{"formula": "Mg2Mn(PO4)2", "sg": "P2_1/c, #14", "xc": "r²SCAN+U and HSE06", "highest polar LO phonon frequency [1/cm]": 1189}
{"formula": "Cu2GeO3", "sg": "Cc", "xc": "r²SCAN", "highest polar LO phonon frequency [1/cm]": 789}
{"formula": "Zr2FePdBi2", "sg": "I-42d, #122", "xc": "r²SCAN", "highest polar LO phonon frequency [1/cm]": 267}
{"formula": "Gd2GeO5", "sg": "P21/c", "xc": "r²SCAN and HSE06", "highest polar LO phonon frequency [1/cm]": 862}